Calculated properties

CoPd2Ni2 in I4mm / PBEsol / density of states within about 0.2 eV of the Fermi energy: 1.340 states/eV per atom / degree of spin polarisation around E_F: -72.61 % / maximum local spin moment: 1.926 Bohr magnetons
ScMgGe2(010) slab in Amm2, 4.0-Å-thick slab / PBE / density of states within about 0.2 eV of the Fermi energy: 0.784 states/eV per atom
ordered CuS0.5Te0.5 in P4mm / LDA / density of states within about 0.2 eV of the Fermi energy: 0.577 states/eV per atom / average Fermi velocity: 4.694 10⁵ m/s
MoVS4 in Pmma, sheet, 1 layer / optB88-vdW / density of states within about 0.2 eV of the Fermi energy: 0.558 states/eV per atom
NbYSe4 in P2/m, 2D slab, 3L / PBE+D3(BJ) / density of states within about 0.2 eV of the Fermi energy: 0.186 states/eV per atom
gold(001) slab, 12.5-Å-thick slab / PBEsol / density of states within about 0.2 eV of the Fermi energy: 0.327 states/eV per atom
TiNbO4 in I-4m2, (100) surface, 5.9 Å film / LDA / density of states within about 0.2 eV of the Fermi energy: 0.358 states/eV per atom / maximum local spin moment: 0.000 Bohr magnetons
CoRh in P-6m2 / PBEsol / density of states within about 0.2 eV of the Fermi energy: 1.146 states/eV per atom / average Fermi velocity: 3.474 10⁵ m/s / degree of spin polarisation around E_F: -15.98 % / maximum local spin moment: 1.970 Bohr magnetons
Fe6Co5Ni in Cmmm, (010) surface, 5.9 Å film / PBEsol / density of states within about 0.2 eV of the Fermi energy: 0.973 states/eV per atom / degree of spin polarisation around E_F: -55.60 % / maximum local spin moment: 2.844 Bohr magnetons
TiNb2CN2 in P-3m1, (10-10) surface, 5.4 Å film / PBE / density of states within about 0.2 eV of the Fermi energy: 0.533 states/eV per atom
NiAgAl2 in R-3m, (11-20) surface, 5.6 Å film / WC / density of states within about 0.2 eV of the Fermi energy: 0.539 states/eV per atom
NiCoSi2(110) slab in Pmm2, 8.6-Å-thick slab / LDA / density of states within about 0.2 eV of the Fermi energy: 0.545 states/eV per atom / maximum local spin moment: 0.000 Bohr magnetons